With HSE06 on r²SCAN geometries, we obtain for an O atom (bonded to 3 In; 2.99 Å from the defect) at an O vacancy with one H 3.7 Å away (charge +1; as H on metal; the missing O was bonded to 3 In and 2 Zn; the metals nearest to the vacant site are Zn at 2.2 Å, In at 2.2 Å, In at 2.3 Å, In at 2.5 Å and Zn at 2.5 Å) in non-crystalline In–Ga–Zn oxide with [In]:[Ga]:[Zn] = 2:1:3 (remark: such values missed their lab check; a learned potential made the glass) a C_Q (e²qQ/h) of ¹⁷O of 5.64 MHz. With LAK on r²SCAN geometries, we obtain for an O atom (bonded to 3 Zn; 3.39 Å from the defect) at interstitial H (charge +1; as a hydroxyl; nearest metals Zn at 2.3 Å, Zn at 2.3 Å, Zn at 2.4 Å, Zn at 2.6 Å and Zn at 2.9 Å) in a-GaZnO (Ga:Zn = 1:5) (remark: such values missed their lab check; a learned potential made the glass) a C_Q (e²qQ/h) of ¹⁷O of 2.71 MHz. With LAK on r²SCAN geometries, we obtain for an O atom (neighbours Zn at 1.81 Å (which has 3 O), Ga at 1.86 Å (4 O), Zn at 1.99 Å (4 O); 2.44 Å from the defect) at an O vacancy (charge +2; the missing O was bonded to 1 Ga and 3 Zn; nearest metals Ga at 2.1 Å, Zn at 2.4 Å, Zn at 2.4 Å, Zn at 2.6 Å and Zn at 3.3 Å) in amorphous Ga-Zn oxide (Ga:Zn = 1:2) (remark: such values missed their lab check; a learned potential made the glass; includes a lasting rearrangement of the glass) a C_Q (e²qQ/h) of ¹⁷O of 4.30 MHz and a quadrupolar asymmetry of 0.50. Calculations on an O atom (bonded to 1 In, 2 Ga and 1 Zn; 3.26 Å from the defect) at an O vacancy (charge +2; the missing O was bonded to 2 In, 1 Ga and 1 Zn; nearest metals In at 2.4 Å, In at 2.5 Å, Ga at 2.6 Å, Zn at 2.9 Å and Zn at 3.0 Å) in non-crystalline In–Ga–Zn oxide with [In]:[Ga]:[Zn] = 3:2:1 with LAK on r²SCAN geometries (remark: such values missed their lab check; a learned potential made the glass) yield a C_Q (e²qQ/h) of ¹⁷O of 2.08 MHz. Calculations on an O atom (bonded to 2 In and 2 Ga; 3.23 Å from the defect) at an O vacancy (charge +2; the missing O was bonded to 2 In and 1 Ga; nearest metals Ga at 1.8 Å, In at 2.0 Å, In at 2.5 Å, In at 3.4 Å and Zn at 3.5 Å) in amorphous In-Ga-Zn oxide (In:Ga:Zn = 3:1:1) with LAK on r²SCAN geometries (remark: such values missed their lab check; a learned potential made the glass; includes a lasting rearrangement of the glass) yield a C_Q (e²qQ/h) of ¹⁷O of 3.72 MHz. With LAK on r²SCAN geometries, we obtain for an O atom (bonded to 3 Ga; 3.19 Å from the defect) at interstitial H (charge +1; as a hydroxyl; nearest metals Ga at 2.3 Å, Ga at 2.4 Å, Ga at 2.6 Å, Zn at 2.6 Å and Ga at 3.1 Å) in a-GaZnO (Ga:Zn = 5:1) (remark: such values missed their lab check; a learned potential made the glass) a C_Q (e²qQ/h) of ¹⁷O of 6.26 MHz. With r²SCAN, we obtain for an O atom (bonded to 2 In and 1 Ga; 3.58 Å from the defect) at an O vacancy (charge 0; the missing O was bonded to 1 In and 2 Ga; nearest metals In at 1.8 Å, Ga at 1.8 Å, Ga at 2.7 Å, Ga at 3.0 Å and In at 3.6 Å) in amorphous In-Ga oxide (In:Ga = 2:1) (remark: such values missed their lab check; a learned potential made the glass; the structure isn't a minimum in HSE06; it may ionize in a larger cell; the sign means little, as η is near 1) a C_Q (e²qQ/h) of ¹⁷O of 4.97 MHz and a quadrupolar asymmetry of 0.90. Calculations on an O atom (bonded to 4 Ga; 2.59 Å from the defect) at an O vacancy holding two H (charge +2; as one H on metal and a hydroxyl; the missing O was bonded to 3 Ga; nearest metals Ga at 1.7 Å, Ga at 2.1 Å, Ga at 2.9 Å, Ga at 3.3 Å and Ga at 3.4 Å) in Ga2O3 in the amorphous phase with r²SCAN (remark: such values missed their lab check; a learned potential made the glass) yield a C_Q (e²qQ/h) of ¹⁷O of 2.80 MHz and a quadrupolar asymmetry of 0.12. With LAK on r²SCAN geometries, we obtain for an O atom (bonded to 4 Ga; 3.18 Å from the defect) at an O vacancy (charge +2; the missing O was bonded to 1 In and 2 Ga; nearest metals In at 2.4 Å, Ga at 2.9 Å, In at 3.3 Å, Ga at 3.4 Å and Ga at 3.5 Å) in a-InGaO (In:Ga = 1:1) (remark: such values missed their lab check; a learned potential made the glass; includes a lasting rearrangement of the glass) a C_Q (e²qQ/h) of ¹⁷O of -3.65 MHz. With r²SCAN, we obtain for an O atom (bonded to 1 In and 2 Ga; 2.92 Å from the defect) at an O vacancy (charge +2; the missing O was bonded to 1 In and 2 Ga; nearest metals Ga at 2.1 Å, Ga at 2.3 Å, In at 2.4 Å, Ga at 3.1 Å and Ga at 3.2 Å) in a-InGaO (In:Ga = 1:5) (remark: such values missed their lab check; a learned potential made the glass; includes a lasting rearrangement of the glass; the sign means little, as η is near 1) a C_Q (e²qQ/h) of ¹⁷O of 5.49 MHz and a quadrupolar asymmetry of 0.91. Calculations on an O atom (bonded to 3 In; 2.96 Å from the defect) at two interstitial H from a split H2 (charge 0; as one H on metal and a hydroxyl; the metals nearest to either H are In at 1.9 Å, In at 2.1 Å, In at 2.6 Å, In at 2.6 Å and In at 3.1 Å) in In2O3 in the amorphous phase with HSE06 on r²SCAN geometries (remark: such values missed their lab check; a learned potential made the glass; includes a lasting rearrangement of the glass; the sign means little, as η is near 1) yield a C_Q (e²qQ/h) of ¹⁷O of -5.07 MHz. Calculations on an O atom (bonded to 2 In and 1 Ga; 3.31 Å from the defect) at an O vacancy with one H 3.7 Å away (charge -1; as H on metal; the missing O was bonded to 4 In; the metals nearest to the vacant site are Ga at 1.7 Å, In at 1.7 Å, In at 1.8 Å, In at 3.2 Å and Zn at 3.6 Å) in non-crystalline In–Ga–Zn oxide with [In]:[Ga]:[Zn] = 4:1:1 with HSE06 on r²SCAN geometries (remark: such values missed their lab check; a learned potential made the glass; it may ionize in a larger cell; metals trap two of the electrons, and in HSE06 such forms are almost never as stable as charge +1) yield a C_Q (e²qQ/h) of ¹⁷O of 4.44 MHz. With LAK on r²SCAN geometries, we obtain for an O atom (bonded to 2 In and 2 Zn; 3.31 Å from the defect) at an O vacancy holding two H (charge +2; as one H on metal and a hydroxyl; the missing O was bonded to 2 In and 2 Zn; nearest metals In at 1.9 Å, Zn at 2.1 Å, Zn at 2.2 Å, Ga at 3.1 Å and In at 3.2 Å) in non-crystalline In–Ga–Zn oxide with [In]:[Ga]:[Zn] = 1:1:4 (remark: such values missed their lab check; a learned potential made the glass) a C_Q (e²qQ/h) of ¹⁷O of -2.02 MHz. With LAK on r²SCAN geometries, we obtain for an O atom (bonded to 1 In, 1 Ga and 2 Zn at 1.83 to 2.33 Å) in amorphous In-Ga-Zn oxide (In:Ga:Zn = 1:3:6) (defect-free, quenched sample 5) (remark: such values missed their lab check; a learned potential made the glass) a C_Q (e²qQ/h) of ¹⁷O of 3.08 MHz. With LAK on r²SCAN geometries, we obtain for an O atom (bonded to 2 In and 2 Zn; 2.22 Å from the defect) at an O vacancy (charge +2; the missing O was bonded to 3 In and 1 Zn; nearest metals Zn at 2.0 Å, In at 2.2 Å, In at 2.6 Å, Zn at 2.8 Å and In at 3.2 Å) in non-crystalline In–Ga–Zn oxide with [In]:[Ga]:[Zn] = 2:1:2 (remark: such values missed their lab check; a learned potential made the glass) a C_Q (e²qQ/h) of ¹⁷O of -2.15 MHz. Calculations on an O atom (bonded to 3 In; 3.18 Å from the defect) at an O vacancy holding one H (charge +1; as H on metal; the missing O was bonded to 3 In and 1 Ga; nearest metals In at 2.0 Å, In at 2.1 Å, Ga at 2.1 Å, In at 2.7 Å and Ga at 3.7 Å) in amorphous In-Ga oxide (In:Ga = 3:1) with HSE06 on r²SCAN geometries (remark: such values missed their lab check; a learned potential made the glass) yield a C_Q (e²qQ/h) of ¹⁷O of 3.33 MHz. Calculations on an O atom (bonded to 4 In; 3.94 Å from the defect) at interstitial H (charge +1; as a hydroxyl; nearest metals Zn at 2.3 Å, In at 2.4 Å, In at 2.4 Å, In at 2.6 Å and In at 3.7 Å) in a-InZnO (In:Zn = 5:1) with HSE06 on r²SCAN geometries (remark: such values missed their lab check; a learned potential made the glass) yield a C_Q (e²qQ/h) of ¹⁷O of 2.21 MHz. With HSE06 on r²SCAN geometries, we obtain for an O atom (bonded to 2 In and 1 Zn; 2.90 Å from the defect) at an O vacancy holding one H (charge -1; as H on metal; the missing O was bonded to 3 In; nearest metals In at 1.7 Å, In at 1.8 Å, In at 2.2 Å, Zn at 3.1 Å and In at 3.2 Å) in InGaZnO4 in the amorphous phase (remark: such values missed their lab check; a learned potential made the glass; it may ionize in a larger cell; metals trap two of the electrons, and in HSE06 such forms are almost never as stable as charge +1) a C_Q (e²qQ/h) of ¹⁷O of 3.89 MHz. With r²SCAN with semicore states, we obtain for an O atom (bonded to 2 Ga and 1 Zn at 1.87 to 2.02 Å) in a-GaZnO (Ga:Zn = 1:1) (defect-free, melt-quenched sample 6) (remark: such values missed their lab check; a learned potential made the glass) a C_Q (e²qQ/h) of ¹⁷O of 5.59 MHz. With r²SCAN with semicore states, we obtain for an O atom (bonded to 3 Ga at 1.84 to 1.95 Å) in amorphous Ga-Zn oxide (Ga:Zn = 2:1) (defect-free, quenched sample 5) (remark: such values missed their lab check; a learned potential made the glass) a C_Q (e²qQ/h) of ¹⁷O of 5.90 MHz. With HSE06 on r²SCAN geometries, we obtain for an O atom (bonded to 1 In, 1 Ga and 2 Zn; to 1 In and 3 Zn without the defect; 3.43 Å from the defect) at an O vacancy holding one H (charge +1; as H on metal; the missing O was bonded to 4 Zn; nearest metals Zn at 1.9 Å, Zn at 1.9 Å, Zn at 1.9 Å, Zn at 2.2 Å and Ga at 3.4 Å) in amorphous In-Ga-Zn oxide (In:Ga:Zn = 5:1:6) (remark: such values missed their lab check; a learned potential made the glass) a C_Q (e²qQ/h) of ¹⁷O of 2.53 MHz. Calculations on an O atom (bonded to 1 In and 2 Ga; 3.03 Å from the defect) at an O vacancy with one H 3.4 Å away (charge +1; as H on metal; the missing O was bonded to 1 In and 3 Ga; the metals nearest to the vacant site are Ga at 1.8 Å, Ga at 2.0 Å, Ga at 2.2 Å, In at 2.7 Å and Ga at 3.3 Å) in amorphous In-Ga oxide (In:Ga = 1:2) with LAK on r²SCAN geometries (remark: such values missed their lab check; a learned potential made the glass) yield a C_Q (e²qQ/h) of ¹⁷O of 4.88 MHz. Calculations on an O atom (bonded to 1 In and 3 Zn at 1.95 to 2.13 Å) in a-InZnO (In:Zn = 1:3) (defect-free, melt-quenched sample 6) with LAK on r²SCAN geometries (remark: such values missed their lab check; a learned potential made the glass) yield a C_Q (e²qQ/h) of ¹⁷O of -1.70 MHz. With HSE06 on r²SCAN geometries, we obtain for an O atom (bonded to 3 In; 3.71 Å from the defect) at interstitial H (charge -1; as a hydroxyl; nearest metals Zn at 2.6 Å, Zn at 2.6 Å, In at 2.7 Å, In at 2.7 Å and Zn at 3.0 Å) in a-InZnO (In:Zn = 1:1) (remark: such values missed their lab check; a learned potential made the glass; it may ionize in a larger cell; metals trap two of the electrons, and in HSE06 such forms are almost never as stable as charge +1; includes a lasting rearrangement of the glass) a C_Q (e²qQ/h) of ¹⁷O of 4.99 MHz.